First-principles data

| Crystal | Functional | Remark | Result |
|---|---|---|---|
| Fm-3m TaN(100) on P42/nmc ZrO2(001) | r2SCAN+rVV10 with HSE06 band edges | this method failed a lab check: a barrier's change between two metals on one substrate | Schottky barrier height for electrons 0.80 eV; Schottky barrier height for holes 4.89 eV |
| PtSi/Si(111) Schottky contact, with interfacial C | r2SCAN with HSE06 band edges | this method failed its lab check | Schottky barrier height for electrons 0.76 eV; Schottky barrier height for holes 0.36 eV |
| face-centered cubic Rh(111)/hexagonal BeO(0001)A | r2SCAN+rVV10 with HSE06 band edges | this method failed a lab check: a barrier's change between two metals on one substrate | Schottky barrier height for electrons 5.56 eV; Schottky barrier height for holes 4.03 eV |
| cubic SrN$_{2}$O$_{6}$(110) grown on monoclinic Zn$_{2}$V$_{2}$O$_{7}$(021) | r2SCAN+rVV10 | - | work of separation 0.56 J/m2; smallest cross-interface atomic separation 2.09 Å; interfacial dipole -0.81 eV |
| P63mc InN(10-10) on R-3 CaPtF6(01-12) | r2SCAN+rVV10 | - | work of separation 1.00 J/m2; smallest cross-interface atomic separation 2.20 Å; interfacial dipole -0.44 eV |
| amorphous Sm0.7Nb0.3O1.8 on 4H-SiC | r2SCAN with hybrid band edges | a learned potential made the glass; 4f levels left out | E$_{v}$(4H-SiC) - E$_{v}$(Sm$_{0.7}$Nb$_{0.3}$O$_{1.8}$) 2.323 eV |
| I4/mcm AgAuF4(112) on Pnma YF3(101) | r2SCAN+rVV10 | - | work of separation 0.63 J/m2; smallest cross-interface atomic separation 2.21 Å; interfacial dipole -0.42 eV |
| orthorhombic PtO$_{2}$(010) grown on palmierite-type Sr$_{3}$V$_{2}$O$_{8}$(01-12) | r2SCAN+rVV10 | - | work of separation 1.59 J/m2; smallest cross-interface atomic separation 1.99 Å; interfacial dipole 2.41 eV |
| P-3m1 Ta2C(0001) on Fm-3m Rb2S(111) | r2SCAN+rVV10 | - | smallest cross-interface atomic separation 3.88 Å; interfacial dipole 2.16 eV |
| F-43m CuBr(110) on Fm-3m Li2S(110) | r2SCAN+rVV10 | - | work of separation 0.90 J/m2; smallest cross-interface atomic separation 2.20 Å; interfacial dipole 0.96 eV |
| hexagonal NiSb(10-10) grown on orthorhombic Ca$_{2}$SiO$_{4}$(010) | r2SCAN+rVV10 | this method failed a lab check: work of separation | work of separation 0.72 J/m2 |
| tetragonal AgGaSe$_{2}$(103) covered by chalcopyrite CuAlTe$_{2}$(103) | r2SCAN+rVV10 with dielectric-dependent hybrid r2SCAN band edges | not checked against measurements | E$_{v}$(CuAlTe$_{2}$) - E$_{v}$(AgGaSe$_{2}$) 0.69 eV; E$_{c}$(CuAlTe$_{2}$) - E$_{c}$(AgGaSe$_{2}$) 1.32 eV |
| α-CaF$_{2}$(110) grown on body-centered cubic Ta(110) | r2SCAN+rVV10 | this method missed its lab check | high-frequency relative permittivity ε$_{∞}$ of the film normal to the interface 2.21 |
| Zr3In on β-Ga2O3(100) | r2SCAN with HSE06 band edges | this method failed its lab check | Schottky barrier height for electrons 0.06 eV; Schottky barrier height for holes 4.12 eV |
| HfN on Si(110) | r2SCAN with HSE06 band edges | this method failed its lab check | Schottky barrier height for electrons 0.36 eV; Schottky barrier height for holes 0.76 eV |
| amorphous Si$_{0.6}$La$_{0.4}$O$_{1.8}$ on Ge | r2SCAN | a learned potential made the glass; this method failed its lab check | dielectric film density 4.076 g/cm3; optical dielectric constant of the insulator 2.962 |